{"compound": "tetragonal Mg2VNi9 intermetallic", "space_group": "No. 123", "system": "tantalum at the vanadium position (Ta_V), substitution level 1/4", "method": "r²SCAN", "remark": "doubtful: the average over energy may be far from the value at the Fermi level itself, and can even change the other way", "DOS near EF (about ±0.4 eV) [states/eV per atom]": 0.657, "electron spin polarization in an energy window around EF [%]": -49.81}
{"compound": "tetragonal Zr4RhGe (zirconium rhodium germanide)", "space_group": "No. 97", "system": "hafnium at the zirconium position (Hf_Zr), substitution level 1/16", "method": "r²SCAN", "DOS near EF (about ±0.4 eV) [states/eV per atom]": 0.930}
{"compound": "cubic Ni3Sb (nickel antimonide)", "space_group": "No. 223", "system": "neutral oxygen interstitial defect (O_i), periodic cell with 32 atoms", "method": "r²SCAN", "remark": "doubtful: the average over energy may be far from the value at the Fermi level itself, and can even change the other way", "DOS near EF (about ±0.4 eV) [states/eV per atom]": 0.887}
{"compound": "trigonal IrCoPbO6 (iridium cobalt lead oxide)", "space_group": "No. 149", "system": "neutral fluorine interstitial defect (F_i), periodic cell with 27 atoms", "method": "r²SCAN", "remark": "doubtful: the cells may be in different spin or electronic states, so their differences needn't come from the stated change", "DOS near EF (about ±0.4 eV) [states/eV per atom]": 0.499}
{"compound": "Cu3AsS4", "space_group": "I-42m", "system": "Mn substituting for As, 1 in 5", "method": "PBEsol", "DOS near EF (about ±0.4 eV) [states/eV per atom]": 0.296, "electron spin polarization in an energy window around EF [%]": 13.07, "net magnetic moment of the simulation cell (spin only) [Bohr magnetons]": 1.992, "largest local magnetic moment (spin contribution) [Bohr magnetons]": 2.097}
{"compound": "monoclinic Zr4GeP2", "space_group": "No. 11", "system": "neutral hydrogen interstitial defect (H_i), periodic cell with 28 atoms", "method": "PBEsol", "DOS near EF (about ±0.4 eV) [states/eV per atom]": 0.454}
{"compound": "monoclinic TaW3Mo3N7 (tantalum tungsten molybdenum nitride)", "space_group": "No. 8", "system": "neutral vacant molybdenum site (Va_Mo) (site 3 of 3), periodic cell with 42 atoms", "method": "HSE06", "DOS near EF (about ±0.4 eV) [states/eV per atom]": 0.328}
{"compound": "monoclinic In2Pd4SnSbBi2", "space_group": "No. 8", "method": "r²SCAN", "DOS near EF (about ±0.4 eV) [states/eV per atom]": 0.372, "Hill shear modulus [GPa]": 25.62, "Young's modulus E in the Hill approximation [GPa]": 70.10, "InPd2SnBi–InPd2SbBi mixing energy (C2/m endmembers as reference) [meV/atom]": 0.518, "Poisson's ratio νH in the Hill approximation": 0.368, "polycrystalline longitudinal sound velocity [km s⁻¹]": 3.569}
{"compound": "hexagonal TiNbCN", "space_group": "No. 187", "method": "HISS", "DOS near EF (about ±0.4 eV) [states/eV per atom]": 0.379}
{"compound": "Nb2CSe2", "system": "nitrogen at the carbon position (N_C) in a sheet, substitution level 1/9", "method": "HSE06", "remark": "doubtful: the cells may differ in a second way, such as a distortion that only some of them made, so their differences needn't come from the stated change", "DOS near EF (about ±0.4 eV) [states/eV per atom]": 0.156}
{"compound": "CrPd14Te", "space_group": "P4/mmm", "method": "HSE06", "DOS near EF (about ±0.4 eV) [states/eV per atom]": 0.697, "electron spin polarization in an energy window around EF [%]": 40.93, "largest local magnetic moment (spin contribution) [Bohr magnetons]": 3.686}
{"compound": "Nb3Au2", "space_group": "I4/mmm", "system": "Ru substituting for Nb (next to 2 Au and 12 Nb), 1 in 15", "method": "TASK", "DOS near EF (about ±0.4 eV) [states/eV per atom]": 0.576}
{"compound": "monoclinic Ag8Ga2Sb (silver gallium antimonide)", "space_group": "No. 12", "method": "PBEsol", "remark": "doubtful: the k-mesh, or the interpolation on it, may be too coarse", "DOS near EF (about ±0.4 eV) [states/eV per atom]": 0.304}
{"compound": "rhombohedral Mg2ZrNi9 intermetallic", "space_group": "No. 166", "system": "titanium at the zirconium position (Ti_Zr), substitution level 1/4", "method": "PBEsol", "DOS near EF (about ±0.4 eV) [states/eV per atom]": 1.037}
{"compound": "triclinic Zr7As4 (zirconium arsenide)", "space_group": "No. 2", "system": "neutral vacant zirconium site (Va_Zr) (site 3 of 8), periodic cell with 44 atoms", "method": "r2SCAN+SOC", "DOS near EF (about ±0.4 eV) [states/eV per atom]": 0.629}
{"compound": "rhombohedral MgScAu4Al2 intermetallic", "space_group": "No. 166", "system": "neutral antisite aluminum on the gold sublattice (Al_Au) (next to 4 Al, 6 Au, 3 Mg and 1 Sc), periodic cell with 32 atoms", "method": "r2SCAN+rVV10", "DOS near EF (about ±0.4 eV) [states/eV per atom]": 0.351}
{"compound": "orthorhombic Ta2Ru intermetallic", "space_group": "No. 63", "system": "neutral vacant tantalum site (Va_Ta) (next to 6 Ru and 8 Ta), periodic cell with 36 atoms", "method": "HSE06", "DOS near EF (about ±0.4 eV) [states/eV per atom]": 0.391}
{"compound": "trigonal AgCu3Al6 intermetallic", "space_group": "No. 156", "system": "tin at the aluminum position (Sn_Al) (site 4 of 6), substitution level 1/24", "method": "optB88-vdW", "DOS near EF (about ±0.4 eV) [states/eV per atom]": 0.291}
{"compound": "hexagonal Ti2PBi", "space_group": "No. 194", "system": "sulfur at the phosphorus position (S_P), substitution level 1/8", "method": "rev-vdW-DF2", "DOS near EF (about ±0.4 eV) [states/eV per atom]": 0.525}
{"compound": "MoVS3Se", "system": "I substituting for S (site 2 of 3) in a sheet, 16.7% I", "method": "r²SCAN", "DOS near EF (about ±0.4 eV) [states/eV per atom]": 0.367}
{"compound": "tetragonal NpS2 (neptunium sulfide)", "space_group": "No. 129", "method": "LDA", "DOS near EF (about ±0.4 eV) [states/eV per atom]": 1.968, "electron spin polarization in an energy window around EF [%]": 83.67, "largest local magnetic moment (spin contribution) [Bohr magnetons]": 3.282}
{"compound": "tetragonal LaGa6Al intermetallic", "space_group": "No. 123", "method": "r²SCAN", "DOS near EF (about ±0.4 eV) [states/eV per atom]": 0.319}
{"compound": "orthorhombic TiNiSi", "method": "SOGGA", "DOS near EF (about ±0.4 eV) [states/eV per atom]": 0.542}
{"compound": "orthorhombic Ti13Si3 (titanium silicide)", "space_group": "No. 25", "system": "gallium at the silicon position (Ga_Si) (site 3 of 3), substitution level 1/6", "method": "r²SCAN", "DOS near EF (about ±0.4 eV) [states/eV per atom]": 0.950}